Calculated properties

crystal; symmetry; method; avg. distance from Au to its 4 NNs [Å]
Ca2Y2AgAuTe6; No. 38; r2SCAN; 2.782
AgAuSn4Bi6; No. 1; r2SCAN; 2.781